Calculated properties

formula  symmetry  case  theory  remark  result
KEuHfWO6  F-43m  -  PW91+U  doubtful  near-Fermi-level density of states (DOS, window half-width ≈ 0.2 eV) 0.205 states/eV per atom; spin polarization P close to the Fermi level 0.70 %
Ga$_3$Ta  I4/mmm  pressure: 6 GPa  PBEsol  -  near-Fermi-level density of states (DOS, window half-width ≈ 0.2 eV) 0.182 states/eV per atom